Calculated properties

Crystal	Space group	Theory	Bulk elastic modulus [GPa]
SrZnGa3	Fmm2	PET-OMat-S (machine-learned potential)	43
tetragonal Sc2Rh4Pt2B	I4/mmm	SevenNet-0 (machine-learned potential)	185
tetragonal AgSn4Sb5	I4/mmm	PET-OMat-S (machine-learned potential)	53
tetragonal Ni4Cu5	I4/mmm	MEAM (force field)	162